DFT results

GGA-PBE run on SrGa4As4 [P-3m1] finished: calculated electronic band gap = 0.00 eV
GGA-PBE run on RbAgThTe3 [Cmcm, no. 63] finished: formation energy per atom = -1.02 eV atom⁻¹
r²SCAN run on CsKMnSe4 [Cc, no. 9] finished: total magnetic moment per atom = 0.00 Bohr magnetons per atom
r²SCAN run on Cu2PNS2 [Cmc21] finished: calculated electronic band gap = 1.27 eV
r2SCAN+rVV10 run on KCaCl3 [R3c, no. 161] finished: total magnetic moment per atom = 0.00 Bohr magnetons per atom
GGA-PBE run on GdCuO2 [R-3m, no. 166] finished: total magnetic moment per atom = 0.00 Bohr magnetons per atom
r2SCANh run on Ca2GeSiN4 [Cm, no. 8] finished: cell volume per atom = 13.1 Å^3/atom
mBJ run on RuRhGaGe2 [Pcca, no. 54] finished: calculated minimum direct gap minus fundamental gap with the modified Becke–Johnson potential = 0.02 eV
r2SCAN+rVV10 run on Cs2Sn3Se7 [P1, no. 1] finished: density = 4.81 g/cc, energy relative to the most stable decomposition products = 36 meV atom⁻¹, cohesive energy (E_coh) = 3.32 eV atom⁻¹ [lab value: Cs2Sn3Se7 (monoclinic, C2/c): density = 3.57 g/cm³ (single crystal, directly measured, not X-ray density)]
r²SCAN run on TlAg3O3 [C2/m, no. 12] finished: density = 8.40 g/cc, energy relative to the most stable decomposition products = 188 meV atom⁻¹, cohesive energy (E_coh) = 2.94 eV atom⁻¹, N(EF) = 0.16 per eV per atom
r²SCAN run on WFe3Co2Al4 [P4/nmm] finished: total magnetic moment per atom = 0.00 Bohr magnetons per atom
r²SCAN run on Fe3Al2Ge3 [P-1, no. 2] finished: maximum local moment m_max = 1.57 Bohr magnetons, magnetisation μ0M = 0.00 T, energy by which FM order is favored over the best competing order = -67 meV per magnetic atom
r²SCAN run on NaZnP [P4/nmm, no. 129] finished: density = 3.57 g/cc, energy relative to the most stable decomposition products = 21 meV atom⁻¹
r²SCAN run on Cu2BeO3 [P-4m2, no. 115] finished: maximum local moment m_max = 0.60 Bohr magnetons, magnetisation μ0M = 0.00 T, energy by which FM order is favored over the best competing order = -30 meV per magnetic atom
r2SCAN+rVV10 run on Li2Mn3Te4 [I-42m, no. 121] (remark: the magnetic order is undecided) finished: maximum local moment m_max = 4.34 Bohr magnetons, magnetisation μ0M = 0.23 T, energy by which FM order is favored over the best competing order = -221 meV per magnetic atom
r2SCAN+U run on Ca5Ti5Ge2F38 [P-1, no. 2] finished: formation energy per atom = -3.65 eV atom⁻¹
r2SCAN+rVV10 run on NaOH [Pnma] finished: formation energy per atom = -1.45 eV atom⁻¹ [lab value: NaOH (Cmcm): formation enthalpy = -425.8 kJ/mol (298 K)]
r²SCAN run on tetragonal LaVO4 [I4_1/amd, no. 141] finished: density = 4.62 g/cc, cohesive energy (E_coh) = 6.61 eV atom⁻¹
r²SCAN run on La2Au [Pnma] finished: density = 8.59 g/cc, energy relative to the most stable decomposition products = -13 meV atom⁻¹, cohesive energy (E_coh) = 4.39 eV atom⁻¹, N(EF) = 0.89 per eV per atom
HSEsol run on LuOBr [P4/nmm, no. 129] finished: calculated electronic band gap = 5.52 eV
r²SCAN run on RuVSe [F-43m, no. 216] finished: formation energy per atom = -0.22 eV atom⁻¹
GGA-PBE run on La5Sb3 [P6_3/mcm, no. 193] finished: cell volume per atom = 33.0 Å^3/atom
r2SCANh run on CaMgS2 [P2/m] finished: total magnetic moment per atom = 0.00 Bohr magnetons per atom
GGA-PBEsol run on Tl2Hg3S4 [R3m] finished: formation energy per atom = -0.19 eV atom⁻¹
r2SCAN+rVV10 run on K3N [P4/mmm, no. 123] finished: total magnetic moment per atom = 0.00 Bohr magnetons per atom
r²SCAN run on ScVCrH7 [Cmcm] finished: cell volume per atom = 6.7 Å^3/atom
r²SCAN run on Lu2Mn2Si2C [C2/m, no. 12] finished: maximum local moment m_max = 2.23 Bohr magnetons, magnetisation μ0M = 0.00 T, magnitude of the spin polarisation of the Fermi-level density of states = 0.0 %, energy by which FM order is favored over the best competing order = -79 meV per magnetic atom
r2SCAN+U run on BaMnO2 [P3_121, no. 152] finished: density = 5.31 g/cc, energy relative to the most stable decomposition products = -2 meV atom⁻¹
r2SCAN+rVV10 run on RbBe2CN3 [C2/c, no. 15] finished: density = 2.63 g/cc, energy relative to the most stable decomposition products = 17 meV atom⁻¹, cohesive energy (E_coh) = 5.22 eV atom⁻¹
r2SCAN+U run on Na2CrReO6 [Fm-3m, no. 225] finished: magnetisation μ0M = 0.00 T
r²SCAN run on CaNiO3 [P6_322, no. 182] finished: density = 4.00 g/cc, energy relative to the most stable decomposition products = -19 meV atom⁻¹, cohesive energy (E_coh) = 4.98 eV atom⁻¹
r²SCAN run on Ti5Ga3 [I4/mcm, no. 140] finished: density = 5.75 g/cc, energy relative to the most stable decomposition products = -37 meV atom⁻¹, cohesive energy (E_coh) = 4.50 eV atom⁻¹, N(EF) = 0.52 per eV per atom